H_i in a-In-Ga-Zn-O (In:Ga:Zn = 1:2:1), mean over sites by HSE06 (relaxed in HSE06) (remark: a learned potential made the glass; not checked against measurements; leaves out levels buried in the valence band, so may be too shallow; some of its traps are shallow in r2SCAN, and may ionise in a larger cell) => filled Kohn-Sham defect level relative to the conduction band minimum (charge -1, as a hydroxyl beside two trapped electrons) -1.23 eV
an O vacancy in amorphous In-Ga-Zn oxide (In:Ga:Zn = 2:1:1), mean over sites by HISS (remark: a learned potential made the glass; leaves out levels buried in the valence band, so may be too shallow; some of its traps are shallow in r2SCAN, and may ionise in a larger cell) => E_KS − E_CBM for the filled defect level, q = 0 -1.78 eV
hydrogen-occupied oxygen vacancy (one H) in a-In-Ga-Zn-O, metal atomic ratio In:Ga:Zn = 2:1:2, mean over sites by HISS (remark: a learned potential made the glass; not checked against measurements; leaves out levels buried in the valence band, so may be too shallow; some of its traps are shallow in r2SCAN, and may ionise in a larger cell) => E_KS − E_CBM for the filled defect level, q = -1 -1.29 eV
an O vacancy in amorphous In-Ga-Zn oxide (In:Ga:Zn = 1:4:1), mean over 7 sites with 1 In + 2 Ga around the O site by HSE (remark: a learned potential made the glass; probably too shallow; leaves out levels buried in the valence band; some of its traps are shallow in r2SCAN, and may ionise in a larger cell) => E_KS − E_CBM for the filled defect level, q = 0 -2.14 eV
an O vacancy holding one H in amorphous In-Zn oxide (In:Zn = 2:1), mean over 6 sites with 3 In around the site by HSE (remark: a learned potential made the glass; not checked against measurements; leaves out levels buried in the valence band; some of its traps are shallow in r2SCAN, and may ionise in a larger cell) => E_KS − E_CBM for the filled defect level, q = -1 -0.55 eV
H at an O vacancy site in amorphous Ga Zn oxide with Ga and Zn in the atomic ratio 1:2, mean over 4 sites with 1 Ga + 2 Zn around the site by HSE (remark: a learned potential made the glass; not checked against measurements; leaves out levels buried in the valence band; some of its traps are shallow in r2SCAN, and may ionise in a larger cell) => E_KS − E_CBM for the filled defect level, q = -1 -1.24 eV
oxygen vacancy in amorphous indium–gallium–zinc oxide (In:Ga:Zn atomic ratio 1:1:2), mean over sites by HSE (remark: a learned potential made the glass; probably too shallow; leaves out levels buried in the valence band, so may be too shallow; some of its traps are shallow in r2SCAN, and may ionise in a larger cell) => E_KS − E_CBM for the filled defect level, q = 0 -1.49 eV
H at an O vacancy site in amorphous In Ga oxide with In and Ga in the atomic ratio 1:2, mean over sites by DD-PBE0 (remark: a learned potential made the glass; not checked against measurements; leaves out levels buried in the valence band, so may be too shallow; some of its traps are shallow in r2SCAN, and may ionise in a larger cell) => E_KS − E_CBM for the filled defect level, q = -1 -2.10 eV
O-site H (H_O) in a low-density amorphous InGaZnO₄ model (4.75 g/cm³), mean over sites by HSE06 (relaxed in HSE06) (remark: a learned potential made the glass; not checked against measurements; leaves out levels buried in the valence band, so may be too shallow; some of its traps are shallow in r2SCAN, and may ionise in a larger cell) => E_KS − E_CBM for the filled defect level, q = -1 -0.90 eV
H_i in a-In-Ga-Zn-O (In:Ga:Zn = 3:1:1), mean over sites by r²SCAN (remark: a learned potential made the glass; not checked against measurements; leaves out levels buried in the valence band, so may be too shallow; some of its traps are shallow in r2SCAN, and may ionise in a larger cell) => filled Kohn-Sham defect level relative to the conduction band minimum (charge -1, as a hydroxyl beside two trapped electrons) -0.19 eV
hydrogen-occupied oxygen vacancy (one H) in a-In-Ga-Zn-O, metal atomic ratio In:Ga:Zn = 4:1:1, mean over sites by r²SCAN (remark: a learned potential made the glass; not checked against measurements; leaves out levels buried in the valence band, so may be too shallow; some of its traps are shallow in r2SCAN, and may ionise in a larger cell) => E_KS − E_CBM for the filled defect level, q = -1 -0.16 eV
H_i in a-In-Ga-Zn-O (In:Ga:Zn = 2:1:3), mean over sites by HSE (remark: a learned potential made the glass; not checked against measurements; leaves out levels buried in the valence band, so may be too shallow; some of its traps are shallow in r2SCAN, and may ionise in a larger cell) => filled Kohn-Sham defect level relative to the conduction band minimum (charge -1, as a hydroxyl beside two trapped electrons) -0.70 eV
H at an interstitial site in amorphous In-Ga oxide (In:Ga = 1:1 at. ratio), mean over sites by r²SCAN (remark: a learned potential made the glass; not checked against measurements; leaves out levels buried in the valence band, so may be too shallow; some of its traps are shallow in r2SCAN, and may ionise in a larger cell) => filled Kohn-Sham defect level relative to the conduction band minimum (charge -1, as a hydroxyl beside two trapped electrons) -0.48 eV
interstitial H in amorphous In-Ga-Zn oxide (In:Ga:Zn = 1:1:4), mean over sites by HSE (remark: a learned potential made the glass; not checked against measurements; leaves out levels buried in the valence band, so may be too shallow; some of its traps are shallow in r2SCAN, and may ionise in a larger cell) => filled Kohn-Sham defect level relative to the conduction band minimum (charge -1, as a hydroxyl beside two trapped electrons) -0.86 eV
hydrogen-occupied oxygen vacancy (one H) in a-In-Ga-Zn-O, metal atomic ratio In:Ga:Zn = 2:3:1, mean over 4 sites with 2 In + 2 Ga around the site by HSE (remark: a learned potential made the glass; not checked against measurements; leaves out levels buried in the valence band; some of its traps are shallow in r2SCAN, and may ionise in a larger cell) => E_KS − E_CBM for the filled defect level, q = -1 -0.93 eV
O vacancy in amorphous Ga–Zn–O with a cation ratio Ga:Zn of 5:1, mean over sites by r²SCAN (remark: a learned potential made the glass; probably too shallow; leaves out levels buried in the valence band, so may be too shallow) => E_KS − E_CBM for the filled defect level, q = 0 -1.65 eV